DFT results

1. Pca2₁ Hf0.5Zr0.5O2 with 12.5% Ga on cation sites, compensated by vacancies on 3.12% of O sites, lattice-matched to the polar phase's (001) plane under 0% biaxial strain, own minimum-energy orientation, cation disorder from a single Hf14Zr14Ga4O62 SQS: r2SCAN+rVV10 effective coordination number around O 3.2, d_mean(O), bond length 2.101 angstrom
2. TaN [#187], freestanding 1.3 nm thick membrane with (0001) surface orientation, made, 9-atomic-layer slab, Ta termination on both surfaces, ordered H overlayer adsorbed on the upper one at a coverage of 6.7 atoms/nm², 300 K, current ∥ [11-20]: r2SCAN meta-GGA (remark: not checked against measurements; a slightly lower magnetic state may exist; for the clean film: magnetic here, unlike the bulk, perhaps spuriously; for the clean film: functionals differ widely on its moments; for the clean film: not relaxed again in its lowest spin state; for the clean film: another spin state competes) G_bal/G_bal,clean along the same crystal direction 0.749
3. bond-breaking step SiH3CH3* → CH3* + SiH3* on Ni/Si-terminated NiSi(111) with a pre-adsorbed iPr-dad layer of 0.6 nm⁻², 1.54 nm² cell, iPr-dad: 1,4-diisopropyl-1,4-diazabutadiene: optB88-vdW//rev-vdW-DF2 (remark: the same calculation in rev-vdW-DF2 missed its lab check on clean surfaces' barriers; a lower path, on which other bonds change too, may exist) Ea of the reverse step, with the products adsorbed apart as the reference 2.96 eV, transition-state level on the energy profile, with the gas-phase reactant as zero 1.31 eV
4. non-crystalline In-Zn oxide of metal composition In:Zn = 5:1, O atom (bonded to 3 In and 1 Zn; 2.72 Å from the defect) at an O vacancy holding two H (charge 0; as two H on metals; the missing O was bonded to 2 In and 1 Zn; nearest metals Zn at 2.0 Å, In at 2.2 Å, In at 2.5 Å, Zn at 2.7 Å and In at 3.5 Å): HSE06 on r2SCAN geometries (remark: such values missed their lab check; a learned potential made the glass; includes a lasting rearrangement of the glass) ¹⁷O quadrupolar coupling constant C_Q 2.17 MHz
5. a-Ta2O5, one Kr atom, at one cell's bottleneck, in a ring of 6 Ta and 6 O atoms, centred 1.66 Å from the nearest atom of the undisturbed glass, closest contact Kr to O 2.50 Å: transition-state theory on r2SCAN+rVV10 (remark: not checked against measurements; a learned potential made the glass; bonds of the glass change; one of the path's saddles is unconfirmed, so the barrier may be too low; uncertain by an order of magnitude or more; a real film may be far more permeable) log₁₀ gas permeability in mol·m/(m²·s·Pa), that cell, dilute limit, 25 °C -93.3, log₁₀ gas permeability in mol·m/(m²·s·Pa), that cell, dilute limit, 200 °C -64.1, log₁₀ gas permeability in mol·m/(m²·s·Pa), that cell, dilute limit, 400 °C -49.3
6. H2O2 on the methylcyclopentadienyl-modified Ir(111) slab (initial MeCp surface density 1.9 per nm²), cell cross-section 1.61 nm^2: rev-vdW-DF2 shortest O–Ir bond length between adsorbate and surface 2.34 angstrom, length of the longest O-H bond within the adsorbed species 1.01 angstrom, length of the O–O bond in the adsorbed state 1.49 angstrom
7. Si(100)-(2×1), with one OH and one H on each dimer, and every OH on the same side of the row, recoil ejection of Si from the surface, kick along the outward normal to the Si atom, which has 4 Si-Si bonds to the surface and lies 3.26 Å below the highest atom, 1.18 nm² cell at 0 K: r2SCAN molecular dynamics (remark: this method missed its lab check on differences between elements' cohesive energies; it probably has to squeeze past another atom; a weaker kick sends it skimming sideways, and might free it in the end) Eth for recoil ejection 13.5 eV, recoil threshold in units of the frozen-atom removal energy 1.50
8. hydroxylated monoclinic HfO2(001), with 7.6 bridging OH per nm², F atom (in C4HF6; bonded to C; F-C 1.36 Å; one of 3 alike) of reacted hexafluorobutadiene (turned into C4HF6 (with H from the slab, on Hf and O)), coverage 0.95 per nm²: r2SCAN ΔSCF on r2SCAN+rVV10 geometries (remark: not checked against measurements; other products may be lower) EB(F 1s) minus mean EB of the 6 F bonded to C in gaseous C4F6 -1.70 eV, ΔEIS(F 1s) relative to F bonded to C in gaseous C4F6, averaged over 6 such F atoms -0.51 eV, final-state component of the F 1s core-level shift (CLS) vs. F bonded to C in gas-phase C4F6, mean of 6 such atoms -1.19 eV
9. AlN, C atom occupying an Al lattice site, total magnetization (μB): 0 for q = -1, 1 for q = -2, metastable minimum for q = -1: DD-r2SCAN (remark: it has rearranged away from the named sites; one charge is never the lowest (negative U)) transition level ε(-/2-) measured from the VBM 5.37 eV, transition level ε(-/2-) measured down from the CBM 1.28 eV
10. (100) slab in vacuum with 6 cation layers cleaved from bulk θ-Al2O3 (space group C2/m), indexed on a 11.8 × 2.9 × 5.6 Å cell, 2×1 supercell, 1 O per face each replaced by 2 Cl, per 33 Å² cell: r2SCAN+rVV10 (remark: not checked against measurements) surface energy per unit area (mean of both faces, relative to the crystal and free HCl and H2O at 0 K) 1.19 J m⁻², ΔEf with respect to the bulk α (corundum, R-3c) phase and free HCl and H2O at 0 K 279.0 meV per cation, relative energy of the source crystal with respect to bulk corundum-type α (R-3c) 76.9 meV per cation, ΔE per O → 2 Cl exchange vs. the bare slab (HCl in, H2O out, negative if favorable) 0.395 eV, absolute difference in E_vac between the top and bottom surfaces 0.01 eV, shift in bulk-based ionization potential from the bare-slab value (averaged over both surfaces) 2.55 eV
11. α-cristobalite SiO2 cut along the (101) plane and hydroxylated to 4.9 Q³ Si–OH groups per nm², etch step (*NH)(*O)2SiF + HCl(g) → (*NH)(*O)SiClF + *OH (HCl breaking the Si-O back bond; NH in place of one of the site's O neighbours), supercell cross-section 1.63 nm²: HSE06-D3(BJ)//r2SCAN+rVV10 (remark: r2SCAN+rVV10 missed its lab check on barriers) E(TS) − E(adsorbed reactants) 1.53 eV, barrier height relative to the separated reactants 1.17 eV, ΔE‡_rev 0.40 eV
12. a bilayer of PtSSe (Se-Pt-S from the bottom) on ZrS2 sliding from AbC AcB to AbC BaC stacking, sites lettered from the bottom, anions in capitals, strained to a common lattice: DFT-LDA (remark: not checked against measurements) lattice parameter a 3.601 angstrom, change in the electrostatic potential offset (upper vacuum plateau minus lower) -153.3 mV, switchable out-of-plane polarization P_2D (half the absolute change in dipole per area) 0.679 pC/m, sliding energy barrier from AbC AcB stacking 29.96 meV per unit cell, sliding barrier normalized by interface area, out of AbC AcB stacking 2.667 meV/Å², sliding energy barrier from AbC BaC stacking 2.98 meV per unit cell
13. CH2C* dissociation to CHC* + H* at the (100) surface of rhodium: RPBE//rev-vdW-DF2 activation energy from the adsorbed reactant 0.59 eV
14. isolated slab with 5 metal-atom layers built from bulk non-polar Pbcn ZrO2 in the (111) orientation, Miller indices referred to a 5.0 × 5.6 × 5.2 Å cell, 4 H2O adsorbed per 48 Å² surface cell on each side: LDA on r2SCAN+rVV10 geometries (remark: the same calculation in r2SCAN+rVV10 missed its lab check; the Pbcn crystal isn't quite a minimum; the bare film is only metastable) adsorption energy per H2O relative to the bare film (negative if favorable) -1.579 eV
15. MgO, pair made of a N atom occupying an O lattice site and a Ti atom occupying a Mg lattice site, charge 0, spin 1/2, about C4v symmetry, nucleus: O with 6 Mg at 2.09 to 2.10 Å, 4.71 Å from the atom with the most spin, mean of 8 alike: HSE06 hybrid DFT principal component of A(¹⁷O) with the smallest absolute value -0.29 MHz, intermediate-magnitude principal value of the ¹⁷O hyperfine tensor -0.30 MHz, ¹⁷O A-tensor eigenvalue of largest magnitude -0.79 MHz, core correction A1c to the ¹⁷O Fermi-contact hyperfine coupling 0.04 MHz
16. regular Si–N bond near the nitrided SiO2/Si(001) interface, 1.5 Å into the amorphous SiO2 from interface 1, total charge 0, reaction: Si-N + HCl → Si-Cl + H-N: RPBE (remark: one path at one site in one model; may include a change elsewhere in the stack; not checked against measurements) forward energy barrier 2.76 eV, activation energy for the reverse reaction, Ea,r 2.08 eV, EFS − EIS 0.68 eV
17. F⁻-induced Zr–O bond scission in the ZrO2 model cluster Zr(OH)3-OZr(OH)3 in water, 1 further explicit water, 1 mol/L etchant, metal-first pathway (the new group binds the metal first): r2SCAN-D4/SMD//B3LYP-D4 (remark: this method missed its lab check; includes the metal's uptake of water; the metal may hold too few waters; with so few waters the separated reactants lie too high, so the etchant seems too reactive; forms with a further bridge, which can be much lower, were left out) Gibbs free energy change from the separated reactants to the product complex at 25 °C -46.3 kJ mol⁻¹
18. breaking by OH⁻ in the presence of N(CH3)4⁺, in water, of the Si-Si bond of an edge SiHF-Si on a ten-atom silicon cage capped with H (a (100)-face cluster model of silicon), 3 more waters included explicitly, 1 mol dm⁻³ etchant with its components already associated, proceeds associatively: PBE0-D3(BJ)/SMD//B3LYP-D4 (remark: this method missed its lab check; the change with temperature is unreliable; rough, as its top isn't a saddle) log10 of the Eyring rate constant per bond (s⁻¹) at 80 °C and 1 M preassociated etchant 6.9
19. amorphous multicomponent oxide with In, Ga and Zn cations in a mole ratio of 1:1:2, Zn atom (bonded to 4 O; 2.73 Å from the defect) at interstitial H (charge -1; as H on metal; nearest metals Ga at 1.6 Å, In at 2.2 Å, Zn at 2.6 Å, Zn at 2.7 Å and Ga at 3.6 Å): LAK on r2SCAN geometries (remark: such values missed their lab check; a learned potential made the glass; usually not the lowest form at this charge; includes a lasting rearrangement of the glass) ⁶⁷Zn quadrupolar coupling constant C_Q -11.2 MHz
20. gas-phase ligand exchange PtH2(CH3)Cp + SiH4 → PtH3Cp + SiH3CH3: transition-state theory with Eckart tunneling on r2SCAN-D4//ωB97X-D3(BJ) (remark: not checked against measurements; part of the path wasn't followed, so the barrier may be higher; a far lower saddle may exist) log10 rate constant (cm3 molecule-1 s-1, 100 °C, high-P limit) -36.4, log10 rate constant (cm3 molecule-1 s-1, 200 °C, high-P limit) -31.6, log10 rate constant (cm3 molecule-1 s-1, 300 °C, high-P limit) -28.4, log10 rate constant (cm3 molecule-1 s-1, 400 °C, high-P limit) -26.2
21. loss of one H atom from adsorbed CH3CH(CH3)OH to the Mo(110) surface, leaving CH3CH(CH3)O* and H*, at a C6H6 precoverage of 1.7 per nm², cell cross-section 1.75 nm^2: optB88-vdW//rev-vdW-DF2 (remark: the same calculation in rev-vdW-DF2 missed its lab check on clean surfaces' barriers) activation energy from the adsorbed reactant 0.20 eV
22. aqueous conversion of [VO(C5H7O2)(H2O)3]⁺ (distorted octahedral, doublet, ligand bound by 2 carbonyl O) to [VO(C5H7O2)(H2O)2]⁺ (square pyramidal, doublet, ligand bound by 2 carbonyl O), balanced by liquid water; ligand, in any protonation state: acetylacetonate: PBE0-D3(BJ)/SMD//B3LYP-D4 with no outer waters (remark: not checked against measurements) standard-state Gibbs free energy change (25 °C) 0.5 kJ mol⁻¹
23. amorphous Ga-Zn oxide (Ga:Zn = 5:1), Ga atom (neighbours O at 1.87, 1.88 and 1.91 Å; nearest metal Zn at 2.96 Å; 1.92 Å from the defect) with the most spin in its sphere at an O vacancy holding one H (charge 0; as H on metal; the missing O was bonded to 2 Ga and 2 Zn; nearest metals Zn at 1.8 Å, Ga at 1.9 Å, Ga at 2.0 Å, Zn at 2.2 Å and Ga at 3.3 Å): HSE06 on r2SCAN geometries (remark: a learned potential made the glass; it may ionize in a larger cell; this form is never the stable one in HSE06) Ns↑ − Ns↓ in the atom's PAW sphere 0.202 electrons, p-orbital spin population in the atom's PAW sphere 0.121 electrons, atomic d spin population ρd within the PAW radius 0.006 electrons
24. interstitial H in non-crystalline In-W oxide of metal ratio In:W = 5:1, +1 charge, hydroxyl H on an O linked to In at 2.21, 2.23, 2.24 Å, next O at 1.57 Å from H: r2SCAN meta-GGA (remark: a learned potential made the glass; this method's wavenumbers just missed their lab check) harmonic O–H bond-stretching wavenumber 3064 cm⁻¹, O–H bond length 0.996 angstrom, Bader charge of H 0.61 e